Simulation summary

At the r2SCAN level, InAg2La3 [P-3m1] shows a shortest La–Ag distance of 3.25 Å and a shortest La–In distance of 3.36 Å.
At the r2SCAN level, HgGeF6 [R-3] shows a shortest Ge–F distance of 1.80 Å and a shortest Hg–F distance of 2.31 Å.
According to r2SCAN, inverse Heusler CoMn2Si has a shortest Mn–Co distance of 2.44 Å, a smallest manganese–manganese separation d_min of 2.44 Å and a shortest Mn–Si distance of 2.44 Å.
At the r2SCAN level, U2ScLi3S6 [C2/m] shows a shortest Li–S distance of 2.59 Å, a shortest Sc–S distance of 2.63 Å and a shortest U–S distance of 2.78 Å.
According to r2SCAN, CdMnPtO6 [P-31c] has a shortest Mn–O distance of 1.88 Å, a shortest Pt–O distance of 1.95 Å and a shortest Cd–O distance of 2.28 Å.
According to r2SCAN, Ag5RuY6 [Cmmm] has a shortest Y–Ru distance of 2.98 Å and a shortest Y–Ag distance of 3.05 Å.
At the r2SCAN level, GdYbV2O8 [I-4m2] shows a shortest V–O distance of 1.70 Å, a shortest Yb–O distance of 2.29 Å and a shortest Gd–O distance of 2.32 Å.
According to r2SCAN+rVV10, C16H9N3O2S2 [P21] has a shortest C–H distance of 1.08 Å, a shortest O–N distance of 1.23 Å, a shortest C–N distance of 1.32 Å, a smallest carbon–carbon separation d_min of 1.37 Å and a shortest C–S distance of 1.70 Å.
According to r2SCAN+U, InMn2O4 [I41/amd] has a shortest Mn–O distance of 2.04 Å and a shortest In–O distance of 2.07 Å.
According to r2SCAN, Ti3HfN4 [Pm-3m] has a shortest Hf–N distance of 2.16 Å and a shortest Ti–N distance of 2.16 Å.
At the r2SCAN level, ErCr6Ge6 [Amm2] shows a smallest germanium–germanium separation d_min of 2.54 Å, a smallest chromium–chromium separation d_min of 2.55 Å, a shortest Cr–Ge distance of 2.56 Å and a shortest Er–Ge distance of 2.87 Å.
At the r2SCAN level, AgCsO2 [Cmcm] shows a shortest Ag–O distance of 2.00 Å and a shortest Cs–O distance of 2.96 Å.
According to r2SCAN+rVV10, AuCu2Br4 [P-42m] has a shortest Cu–Br distance of 2.41 Å and a shortest Au–Br distance of 2.61 Å.
According to r2SCAN+rVV10, BiSnCs [P63mc] has a shortest Sn–Bi distance of 3.00 Å and a shortest Cs–Bi distance of 3.83 Å.
According to r2SCAN, Cu3Pt12Cr [P4/mmm] has a shortest Pt–Cu distance of 2.72 Å, a smallest platinum–platinum separation d_min of 2.73 Å and a shortest Cr–Pt distance of 2.74 Å.
According to r2SCAN, RhRuTiSb [I-4m2] has a shortest Ru–Sb distance of 2.75 Å, a shortest Ti–Rh distance of 2.75 Å and a shortest Ti–Ru distance of 2.75 Å.
According to r2SCAN, Sn2Mn2Sc [I4/mmm] has a shortest Mn–Sn distance of 2.70 Å and a shortest Sc–Sn distance of 3.24 Å.
At the r2SCAN level, AmPN3 [C2221] shows a shortest P–N distance of 1.61 Å and a shortest Am–N distance of 2.19 Å.
At the r2SCAN+rVV10 level, InSbTe4 [C2/m] shows a shortest In–Te distance of 2.94 Å and a shortest Sb–Te distance of 3.03 Å.
According to r2SCAN+U+rVV10, CrTlCs2Cl6 [Fm-3m] has a shortest Cr–Cl distance of 2.36 Å, a shortest Tl–Cl distance of 2.97 Å and a shortest Cs–Cl distance of 3.78 Å.
At the r2SCAN level, LiTiPdGa [F-43m] shows a shortest Li–Ga distance of 2.64 Å and a shortest Ti–Pd distance of 2.64 Å.
According to r2SCAN+rVV10, CsYP2Se4S3 [C2] has a shortest P–S distance of 2.02 Å, a shortest P–Se distance of 2.18 Å, a shortest Y–S distance of 2.74 Å and a shortest Cs–S distance of 3.62 Å.
At the r2SCAN+rVV10 level, Ag2CePbCl8 [P2/m] shows a shortest Ag–Cl distance of 2.64 Å, a shortest Ce–Cl distance of 2.64 Å and a shortest Pb–Cl distance of 2.78 Å.
At the r2SCAN level, HfCoB3 [Cmcm] shows a smallest boron–boron separation d_min of 1.79 Å, a shortest Co–B distance of 1.98 Å and a shortest Hf–B distance of 2.45 Å.